Task: estimate the DFT-r2SCAN result for orthorhombic Zn4Pd3 in Immm, orthorhombic.
Answer: second-highest principal plasma energy divided by the highest 0.78, solar absorptance of a flat surface 29 %, daylight transmittance at a film thickness of 10 nm 35 %, plasmonic quality factor −ε1/ε2 at 532 nm 0.56, reflectivity at 532 nm 59 % and absolute reflectance anisotropy between polarizations at 532 nm 18 points

Q: What does DFT-r2SCAN give for tetragonal Sn2Mg2Ba in P4/nmm, tetragonal?
A: The second-highest principal plasma energy divided by the highest is 1, the solar absorptance of a flat surface is 52 %, the daylight transmittance at a film thickness of 10 nm is 20 %, the plasmonic quality factor −ε1/ε2 at 633 nm is 0.00, the reflectivity at 633 nm is 50 % and the absolute reflectance anisotropy between polarizations at 633 nm is 7 points.